DFT results

Ta4Cr3 (P6/mmm) was studied in r²SCAN, where its density equals 13.51 g/cm³, its energy above competing phases equals 71 meV/atom, its cohesive energy equals 5.98 eV/atom and its states at Fermi level equals 0.71 per eV per atom.
Within r²SCAN+rVV10, Sr3SbAs2 (P-62m) is found to have a density of 4.51 g/cm³, an energy above competing phases of 21 meV/atom and a cohesive energy of 3.69 eV/atom.
Within r²SCAN, SrPd3B (Pm-3m) is found to have a density of 8.38 g/cm³, a cohesive energy of 4.52 eV/atom and a states at Fermi level of 0.772 per eV per atom.
Within r²SCAN, Pd3Bi2S2 (C2/m) is found to have a density of 8.92 g/cm³, an energy above competing phases of 11 meV/atom, a cohesive energy of 3.63 eV/atom and a states at Fermi level of 0.28 per eV per atom.
Within r²SCAN, MoRuP (Pnma) is found to have a density of 9.36 g/cm³, an energy above competing phases of -41 meV/atom, a cohesive energy of 5.66 eV/atom and a states at Fermi level of 0.41 per eV per atom.
Within r²SCAN, 6H-perovskite Ba3InRu2O9 is found to have a density of 6.85 g/cm³, an energy above competing phases of -2 meV/atom and a cohesive energy of 5.27 eV/atom.
Ca2Rh (Fm-3m) was studied in r²SCAN+rVV10, where its density equals 3.79 g/cm³, its energy above competing phases equals 126 meV/atom, its cohesive energy equals 3.61 eV/atom and its states at Fermi level equals 0.85 per eV per atom.
In the lab, Cu2CdSnTe4 (I-42m) shows a density of 6.1318 g/cm³ (tetragonal, calculated from lattice parameters, X-ray diffraction). Within r²SCAN+rVV10, stannite Cu2CdSnTe4 is found to have a density of 6.07 g/cm³, an energy above competing phases of 12 meV/atom and a cohesive energy of 3.13 eV/atom.
Ge2AsS2 (C2/m) was studied in r²SCAN, where its density equals 3.79 g/cm³, its energy above competing phases equals 204 meV/atom, its cohesive energy equals 3.38 eV/atom and its states at Fermi level equals 0.17 per eV per atom.
Within r²SCAN, Hf2BBi (P6_3/mmc) is found to have a density of 12.47 g/cm³, an energy above competing phases of -21 meV/atom, a cohesive energy of 5.86 eV/atom and a states at Fermi level of 0.47 per eV per atom.
Within r²SCAN, Sr3GeO5 (P4/ncc) is found to have a density of 4.96 g/cm³, an energy above competing phases of 6 meV/atom and a cohesive energy of 5.40 eV/atom.
Within r²SCAN, Cu3Mn4ThO12 (Im-3) is found to have a density of 7.02 g/cm³, an energy above competing phases of 9 meV/atom, a cohesive energy of 5.23 eV/atom and a states at Fermi level of 0.21 per eV per atom.